YCoAl2 in Cmcm was studied in r2SCAN, where its mean interband ε2 from 800 to 2500 nm equals 28.